Simulation summary

DFT (PBEsol) gives PbSi5 (space group P3m1, No. 156) (ε = +2.4% along [0001], all other strain components zero) a nearest-neighbor distance averaged over all atoms of 2.419 Å, a distance from silicon to the closest atom in its first coordination shell of 2.363 Å and a longest Si bond length in the first coordination shell of 2.699 Å.
DFT (PBE) gives NaAuBr3 (space group C2/m, No. 12) ([001], [010] shear strain component = +3.38%) a nearest-neighbor distance averaged over all atoms of 2.586 Å, a distance from gold to the closest atom in its first coordination shell of 2.478 Å and a longest Au bond length in the first coordination shell of 2.527 Å.
rev-vdW-DF2 predicts that HgSnS2 (space group P-6m2, No. 187) (using the CdSnS2 cell parameters) has a nearest-neighbor distance averaged over all atoms of 2.565 Å and an average Hg-site bond length (3 nearest neighbors) of 2.442 Å.
DFT (PBEsol) gives InGaAlSb3 (space group P3m1, No. 156) (under biaxial strain of -3.6% in the (0001) plane, other dimensions fixed) a nearest-neighbor distance averaged over all atoms of 2.626 Å, a distance from gallium to the closest atom in its first coordination shell of 2.610 Å and a longest Ga bond length in the first coordination shell of 2.612 Å.
DFT (PBE) predicts that Pt6FeNi7 (space group P4/mmm, No. 123) (using the Mn6FeNi7 cell parameters) has a nearest-neighbor distance averaged over all atoms of 2.508 Å and a mean first-shell distance ⟨R⟩ for the Pt site of 2.613 Å.
DFT (PBEsol) gives ordered Hf0.25Ti0.75O2 (space group Immm, No. 71) (under biaxial strain of +2.25% in the (001) plane, other dimensions fixed) a nearest-neighbor distance averaged over all atoms of 1.984 Å, a distance from oxygen to the closest atom in its first coordination shell of 1.973 Å and a longest O bond length in the first coordination shell of 2.090 Å.
DFT (PBEsol) predicts that Sn2GeSiO8 (space group Pmmm, No. 47) ([010], [100] shear strain component = +1.5%) has a nearest-neighbor distance averaged over all atoms of 1.906 Å, a distance from oxygen to the closest atom in its first coordination shell of 1.812 Å and a longest O bond length in the first coordination shell of 2.065 Å.
DFT (PBEsol) gives ZrMoN2 (space group P-6m2, No. 187) ([1-100], [11-20] shear strain component = +1.5%) a nearest-neighbor distance averaged over all atoms of 2.172 Å, a distance from molybdenum to the closest atom in its first coordination shell of 2.135 Å and a longest Mo bond length in the first coordination shell of 2.149 Å.
r2SCAN meta-GGA gives an atomically thin sheet of C (under an in-plane biaxial strain of -0.5%) a nearest-neighbor distance averaged over all atoms of 1.411 Å, a thickness between the outermost atoms of 0.000 Å, a distance from carbon to the closest atom in its first coordination shell of 1.411 Å and a longest C bond length in the first coordination shell of 1.411 Å.
DFT (PBE) gives HfTiO4 (space group P-4m2) (on the lattice of HfZrO4) a nearest-neighbor distance averaged over all atoms of 2.014 Å and an average Ti-site bond length (4 nearest neighbors) of 1.993 Å.
r2SCAN meta-GGA gives In3Al2P2As3 (space group R3m) (on the lattice of In3Ga2P2As3) a nearest-neighbor distance averaged over all atoms of 2.492 Å and an average Al-site bond length (4 nearest neighbors) of 2.484 Å.
DFT (PBEsol) gives Ti2Mo2C3 (space group R3m, No. 160) (under biaxial strain of +2% in the (0001) plane, other dimensions fixed) a nearest-neighbor distance averaged over all atoms of 2.133 Å, a distance from molybdenum to the closest atom in its first coordination shell of 2.157 Å and a longest Mo bond length in the first coordination shell of 2.232 Å.